Computed values

compound	case	theory	remark	E_rel vs. the preferred configuration of 3m site symmetry [eV]	mean Al nearest-neighbour bond length [angstrom]	shortest Al nearest-neighbor distance [angstrom]	largest first-shell Al–neighbor separation [angstrom]	displacement Δr of Al relative to the host lattice site [angstrom]	total magnetic moment per dopant [Bohr magnetons]
4H-SiC (P63mc) with Al on 0.781% of the C sites (3.8×10²⁰ cm⁻³)	periodic array of neutral dopants, site beside 4 Si (quasi-cubic), at the undoped r2SCAN lattice, a competing form, moved to the site beside 4 Si (hexagonal), site symmetry 3m	r²SCAN	not checked against measurements	0.01	2.206	2.197	2.209	0.03	1